hybrid DFT (HSE06) run on Zr2TaFe, (110) thin film, about 9 Å thick, with Mn for the outermost Fe finished: near-Fermi-level density of states (DOS, window half-width ≈ 0.2 eV) = 0.736 states/eV per atom
DFT (r2SCAN) run on Pd3NiSe6 (space group R3, No. 146), Br at the Se position (site 1 of 2), 1 in 24 finished: substitution energy E_sub = 0.03 eV
SevenNet-0 (machine-learned potential) run on Ba2MgAu6Si (space group R-3m, No. 166) finished: polycrystalline shear modulus in the Voigt-Reuss-Hill approximation = 15.93 GPa, Young's modulus E in the Hill approximation = 44.14 GPa, elastic stiffness coefficient c11 = 92.18 GPa, elastic stiffness coefficient c12 = 54.05 GPa, elastic stiffness coefficient c13 = 51.89 GPa, elastic stiffness coefficient c33 = 80.04 GPa
PET-OMat-S (machine-learned potential) run on Zr2InC (space group R-3m, No. 166), neutral vacancy on the In sublattice, 52-atom cell, from the pure elements finished: energy of formation = 1.93 eV
hybrid DFT (HSE06) run on Ni3Si4 (space group C2/m, No. 12), (001) surface, 4.5 Å film finished: E_vac − E_F = 4.49 eV
DFT (r2SCAN) run on LaNi8P2 (space group C2/m, No. 12), neutral vacancy on the Ni sublattice (next to 9 Ni and 1 P), 33-atom cell finished: average nearest-neighbor outward relaxation at the defect site = -0.005 Å, max. displacement of host atoms = 0.123 Å
SCAN+rVV10 run on GaAlCl4 (space group P21/c) (remark: doubtful: it includes the strain energy of another functional's geometry) finished: enthalpy of formation = -1.51 eV atom⁻¹
WC run on ordered Na0.5Li0.5O (space group P63/mmc, No. 194) finished: CBM effective mass = 0.54 m₀